Simulation summary

## ZrSc₂Ba₃SO₈ [C2/m]
HSE06 results
remark: doubtful: the cell and its end members may not have kept one structure
mixing enthalpy with respect to P-3m1 Ba₃Sc₂ZrO₉ and P-3m1 Ba₃Sc₂ZrS₉: -21.25 meV per atom